Computed values

r²SCAN+rVV10 predicts that tetragonal Cs2HoI6Na (I4/m, #87) has an electron mass (in the ab plane) of 2.2 m_e and an electron mass (along c) of 1.1 m_e.
r²SCAN+rVV10 predicts that triclinic C24H34O14 (P-1, #2) has an electron mass (at 11° from the normal to the ab plane) of 1.5 m_e, an electron mass (at 15° from a) of 6.0 m_e and an electron mass (at 15° from the normal to the ac plane) of 15 m_e.
r²SCAN predicts that monoclinic GaO6SbSr2 (P21/c, #14) has an electron mass (along b) of 0.29 m_e, an electron mass (at 6° from the normal to the ab plane) of 0.33 m_e and an electron mass (at 6° from a) of 0.34 m_e.
r²SCAN+rVV10 gives (H3O)4(SO4)2·9H2O (Cm) an electron mass (at 11° from [10−1]) of 0.54 m_e, an electron mass (at 15° from [101]) of 0.55 m_e and an electron mass (along b) of 0.57 m_e.